{"compound": "(010)-oriented HfTiSi4 surface", "space_group": "Amm2, #38", "system": "thickness t = 3.6 Å", "method": "DFT (PBE)", "surface energy [J/m2]": 1.95}
{"compound": "BN", "space_group": "F-43m", "system": "(110) surface, 7.7 Å film", "method": "MACE-MPA-0 (machine-learned potential)", "surface energy [J/m2]": 2.85}
{"compound": "(11-20)-oriented MgNiO2 surface", "space_group": "R-3m, #166", "system": "thickness t = 8.9 Å", "method": "DFT (PBE)", "remark": "doubtful: it includes the strain energy of another functional's geometry", "surface energy [J/m2]": 2.05}
{"compound": "(110)-oriented Na2HgSn surface", "space_group": "F-43m, #216", "system": "thickness t = 7.6 Å", "method": "DFT (PBEsol)", "surface energy [J/m2]": 0.39}
{"compound": "(10-10)-oriented MgS surface", "space_group": "P6_3mc, #186", "system": "thickness t = 3.4 Å", "method": "DFT-LDA", "surface energy [J/m2]": 0.54}
{"compound": "(100)-oriented MgCuP surface", "space_group": "Pnma, #62", "system": "thickness t = 9.7 Å", "method": "DFT-LDA", "remark": "doubtful: it includes the strain energy of another functional's geometry", "surface energy [J/m2]": 1.29}
{"compound": "(100)-oriented Ni4GeSi surface", "space_group": "Pmn2_1, #31", "system": "thickness t = 5.6 Å", "method": "DFT (PBEsol)", "surface energy [J/m2]": 2.05}
{"compound": "(110)-oriented MoCrAl surface", "space_group": "I4mm, #107", "system": "thickness t = 8.7 Å", "method": "DFT (PBE)", "remark": "doubtful: it includes the strain energy of another functional's geometry", "surface energy [J/m2]": 2.14}